Simulation summary

Task: estimate the r2SCAN+rVV10 result for a surface Ga atom (bonded to 3 O, and to Br of the adsorbate; 1.1 Å below the adsorbate-free surface's top heavy atom) beside reacted HBr (split into Br (on Ga) and H (on O)) on amorphous InGaZnO4 with a surface OH density of 6.9 nm⁻² (coverage 0.86 per nm²) (remark: one small patch, and a learned potential made the glass; the surface is metastable, as it has a lower form; other products may be lower).
Answer: length of the shortest gallium–oxygen bond 1.82 Å, max. Ga-O bond distance 1.90 Å and bond length between surface Ga and adsorbate Br 2.35 Å